Simulation summary

[r2SCAN] Ti2GaC(11-20) (R-3m), 7.6-Å-thick slab: work function = 3.2 eV
[AM05] Zr2Ge, film, in (101) orientation,, thickness ≈ 10 Å: work function = 3.0 eV
[LDA] Cd8PS5Te2 (P-42m), far configuration: largest on-site spin moment = 0.000 μB
[HSE06] Ti3AgTe6(11-20) (R-3), 9.8-Å-thick slab: electronic DOS in a window of about ±0.2 eV centered on the Fermi energy = 0.275 states/eV per atom
[r2SCAN+D3(BJ)] RhSeI (P21/m) (remark: doubtful: two programs disagree under rev-vdW-DF2): direction-averaged hole mass m_h (harmonic mean) = 0.528 m₀
[r2SCAN+D3(BJ)-ATM+SOC] LiInW2O8 (lithium indium double tungstate) (C2/c): calculated max. energy gap near E_F = 3.571 eV, calculated HOMO-LUMO gap = 3.571 eV
[optB88-vdW] Ni3InSnS2 (R-3m): electronic DOS in a window of about ±0.4 eV centered on the Fermi energy = 0.492 states/eV per atom
[vdW-DF2] CaV3O8(1 1 0) (C2/m), 9.3-Å-thick slab: largest on-site spin moment = 0.802 μB
[OFR2] Mo3Al2C (P4132) (remark: doubtful: it includes the strain energy of another functional's geometry): formation energy = -0.2 eV per atom
[SOGGA11] Hf6InN (R-3): electronic DOS in a window of about ±0.4 eV centered on the Fermi energy = 0.800 states/eV per atom
[PBEsol] MnVP2O8F2 (P-1), neutral vacancy on the F sublattice (v_F), 28-atom supercell, referenced to the pure elements: defect formation enthalpy ΔH_f = 3.2 eV
[optB88-vdW] Sc5Ru4Rh (P4/mmm), (110) surface, 6.7 Å film: electronic DOS in a window of about ±0.2 eV centered on the Fermi energy = 1.035 states/eV per atom